Simulation summary

We ran GGA-PBEsol on the (010) surface of CoMnS3 (space group P21/m) (6.5 Å film) (remark: doubtful) and found that its average distance from each atom to its closest neighbor is 2.130 Å, its slab thickness d between the centres of the outermost atoms is 5.518 Å and its minimum distance between any two atoms is 2.092 Å.
When N substituting for O (site 2 of 3) in Ni3V2O8 (space group Cmce) (1 in 16) is calculated with r2SCAN meta-GGA, the substitution energy E_sub is 4.33 eV.
When MnNi6Ga (space group P-6m2, hexagonal) is calculated with DFT-LDA, the net magnetization is 0.58 Bohr magnetons per atom.
When SrCaSb2O2Se3 (space group Cm, monoclinic) is calculated with r2SCAN meta-GGA, the average bond length from Ca to its 3 closest atoms is 2.348 Å and the average bond length from Sr to its 3 closest atoms is 2.502 Å.
When a neutral H interstitial in Sc4Ru3Co (space group I4/mmm) (32-atom cell) is calculated with r2SCAN meta-GGA, the electronic density of states near the Fermi level (within about 0.4 eV) is 0.684 states/eV per atom.
When IrBiSe (space group P213, cubic) is calculated with r2SCAN meta-GGA, the cell volume per atom is 21.3 Å³/atom.
We ran r2SCAN meta-GGA on silicon replacing aluminum (Si(Al)) (site 4 of 6) in ScAl3N4 (space group P3m1, trigonal) (substituted fraction x = 1/18) and found that its substitution energy E_sub is 2.12 eV.
We ran rVV10 on a two-dimensional structure of GeO (space group Imm2, orthorhombic) (4-layer-thick film) and found that its CBM depth below vacuum is 3.32 eV.
We ran MACE-MPA-0 (machine-learned potential) on BiYO3 (space group Pna21) and found that its cell volume per atom is 15.9 Å³/atom.
We ran GGA-PBEsol on Zn2SnGeP4 (space group I-4) and found that its E_form is -0.20 eV per atom.
When the (010) facet of Sr2Ag2Ga (space group C2/c, monoclinic) (film thickness 12.1 Å) is calculated with r²SCAN+rVV10, the surface energy is 0.84 J/m2.
When tin replacing tellurium (Sn(Te)) in CdI2-type TiTe2 (substituted fraction x = 1/18) is calculated with DFT-LDA, the electronic density of states near the Fermi level (within about 0.4 eV) is 0.633 states/eV per atom.
We ran GGA-PBEsol on the (100) facet of BaCoSi (space group P4/nmm, tetragonal) (film thickness 3.9 Å) and found that its electronic density of states near the Fermi level (within about 0.2 eV) is 0.969 states/eV per atom and its maximum local spin moment is 0.000 μ_B.
When the (0001) facet of Co3PtNi3 (space group P63/m, hexagonal) (film thickness 10.2 Å) is calculated with HSEsol, the net magnetization is 1.32 Bohr magnetons per atom.
We ran r²SCAN+SOC on the (001) surface of RhPtPd4 (space group C2/m) (4.2 Å film) and found that its vacuum work function is 5.27 eV.
We ran DD-RSH-CAM on a neutral Ga-on-As antisite (next to 4 Al) in Ga3Al3PAs5 (space group Pmm2) (24-atom cell) (remark: doubtful: the moment doesn't fit the electron count, so bands are partly filled on this k-mesh) and found that its theoretical largest eigenvalue gap in the neighborhood of the Fermi level is 0.311 eV, its theoretical energy gap between occupied and unoccupied states is 0.000 eV, its total spin magnetic moment of the cell is 1.5 μ_B and its maximum local spin moment is 0.273 μ_B.
We ran DFT-LDA on Sn substituting for Si (site 1 of 3) in PtNi2Si3 (space group R3m) (1 in 12) and found that its electronic density of states near the Fermi level (within about 0.4 eV) is 0.405 states/eV per atom.
When Cr2Hf2C3 (space group R3m, rhombohedral) is calculated with r2SCAN meta-GGA (remark: doubtful), the GH is 117.6 GPa, the E_VRH is 291.7 GPa, the elastic modulus C11 is 395.2 GPa, the elastic modulus C12 is 108.3 GPa, the elastic modulus C13 is 106.8 GPa and the elastic modulus C33 is 271.8 GPa.
We ran PET-MAD-S 1.6 (machine-learned potential) on the (010) facet of Tl2HfSe3 (space group P21/m, monoclinic) (film thickness 5.9 Å) and found that its surface energy is 0.45 J/m2.
We ran HSE06 hybrid DFT on the (010) facet of Ba3IrO6 (space group C2/m, monoclinic) (film thickness 12.0 Å) (remark: not the ground state) and found that its IP is 4.81 eV.
When the (010) facet of Sr2Ni2As2N (space group C2/m, monoclinic) (film thickness 7.9 Å) is calculated with GGA-PBEsol, the vacuum work function is 3.82 eV.
We ran PET-OMat-S (machine-learned potential) on Au2AgZn (space group P4/mmm) and found that its elastic modulus C44 is 40.25 GPa, its polycrystalline Poisson's ratio ν (Hill average) is 0.404, its polycrystalline longitudinal elastic wave velocity vl is 3.195 km s⁻¹, its speed of sound (shear waves, polycrystal) is 1.284 km s⁻¹ and its Debye characteristic temperature from elastic data is 168.3 K.
When the (11-20) facet of Ag3Al (space group P-6m2, hexagonal) (film thickness 4.3 Å) is calculated with HSE06 hybrid DFT (remark: doubtful: it includes the strain energy of another functional's geometry), the surface energy is 1.03 J/m2.
When a neutral As vacancy (site 2 of 5) in Al6As5Sb (space group P3m1) (48-atom cell) is calculated with r2SCAN meta-GGA, the avg. 1NN radial relaxation around the defect (+ outward, − inward) is -0.177 Å and the largest displacement magnitude among host-lattice atoms is 0.431 Å.